First-principles data

Compound & Space group & System & Method & Remark & Result & lab value \\
\hline
rock-salt BaTe & Fm$\bar{3}$m, no. 225 & (210) facet, BaTe-terminated, with BaTe beneath, from the bulk band edges & HSE06 hybrid DFT & - & electron affinity (EA) 2.50 eV & BaTe (cubic, Fm-3m): electron affinity 1.43 eV (298 K) \\
Nb$_2$ZnBa$_3$O$_9$ & P$\bar{3}$m1, no. 164 & substitutional N on the O site, site 6i at 0.17 0.83 0.68 & DD-RSH-CAM & further charges may be stable & trap level E$_t$ − E$_v$ (+3/+2) 2.03 eV; trap depth E$_c$ − E$_t$ (+3/+2) 3.34 eV; trap level E$_t$ − E$_v$ (+2/-1) 2.55 eV; trap depth E$_c$ − E$_t$ (+2/-1) 2.82 eV & - \\
ErMoO4F & P21/c & F vacancy & r²SCAN with HSE06 band edges & further charges may be stable & E$_{ZPL}$ (hole capture, initial charge 0) 4.05 eV; Franck–Condon shift for hole capture at charge 0 1.18 eV; ⟨ħω⟩ (h⁺ capture, initial q = 0) 79 meV; lower limit on the Huang–Rhys factor for hole capture by a center of charge 0 15.0; classical hole capture barrier from the configuration coordinate diagram (initial charge 0) 1.74 eV; emission peak energy for radiative hole capture in charge state 0 2.87 eV & - \\
Al2MoO6 & P42/mnm & Mg on Al's site, in the growth that favours it most & r²SCAN with HSE06 band edges & further charges may be stable & E$_{form}$ (E$_F$ at midgap) 1.11 eV & - \\
Cu2MgO4 & I41/a & interstitial H, in equilibrium with the phases into which the crystal would decompose & r²SCAN with HSE06 band edges & - & formation energy at the VBM for charge state +1 -0.73 eV; formation energy at the VBM for charge state 0 1.27 eV & - \\
monoclinic WY$_2$O$_6$ & - & - & r2SCAN meta-GGA & - & nearest-neighbour bond length d(W–O) 1.84 Å; nearest-neighbour bond length d(Y–O) 2.24 Å & - \\
Ga$_2$CaS$_4$ & Fddd, no. 70 & missing S atom, site 32h at 0.0 0.25 0.67 & r²SCAN with HSE06 band edges & further charges may be stable & number of unpaired electrons (q = +2) 0.00; number of unpaired electrons (q = 0) 0.00; number of unpaired electrons (q = -1) 1; number of unpaired electrons (q = -2) 0.00 & - \\
BeHgS$_2$ & Pna2$_1$, no. 33 & (100) facet, S-terminated, with Hg beneath & r2SCAN meta-GGA & - & direction-averaged surface stress (tensile positive) 0.2 N/m & - \\
monoclinic HfO$_2$ & P2$_1$/c, no. 14 & substitutional S on the O site adjacent to substitutional Ta on the Hf site & HSE06 hybrid DFT & the host may rearrange around S_O–Ta_Hf(+7); S_O–Ta_Hf(+7) may not be converged; a level of S_O–Ta_Hf may be missing & metastable trap level E$_t$ − E$_v$ (+7/+6) 1.48 eV; metastable trap depth E$_c$ − E$_t$ (+7/+6) 4.21 eV & - \\
Ta$_2$BaO$_6$ & Pmma, no. 51 & (100) facet, terminated by half a layer of BaO, with O beneath, from the bulk band edges & r2SCAN meta-GGA & - & VBM depth below vacuum 5.68 eV & - \\
W5Si3-type V$_5$Si$_3$ & - & dilute P impurity & r2SCAN meta-GGA & it replaces Si & ΔH$_{sol}$ at saturation -0.12 eV; volume change -2.1 Å³ per solute atom & - \\
ScAgBaS$_3$ & Pnma, no. 62 & Ba-on-Ag antisite, in the growth that favours it most & r²SCAN with HSE06 band edges & - & formation energy at the VBM for charge state +1 2.78 eV; formation energy at the VBM for charge state 0 4.62 eV & - \\